DFT results

NiSc₂O₅ (C2/m) was studied in HSE06, where its magnetization M equals 0.00 μ_B/atom.

Nb₄Mn₃Be₅ (P-6m2) was studied in r2SCAN (remark: the magnetic order is undecided), where its magnetization M equals 0.00 μ_B/atom.

ZrTaN3 (Cm) was studied in r2SCAN, where its magnetization M equals 0.00 μ_B/atom.

Within rev-vdW-DF2, InGeTe (R-3m) is found to have a magnetization M of 0.00 μ_B/atom.

Au₂SbSe₃ (C2/m) was studied in r2SCAN+rVV10, where its magnetization M equals 0.00 μ_B/atom.

Within r2SCAN+U, Ti₂RuO₆ (P2₁/c) is found to have a magnetization M of 0.00 μ_B/atom.

PdGeSb₂S₆ (C2) was studied in r2SCAN+rVV10, where its magnetization M equals 0.00 μ_B/atom.

Cu₃Te₄Cl₄ (Cmce) was studied in r2SCAN+rVV10, where its magnetization M equals 0.00 μ_B/atom.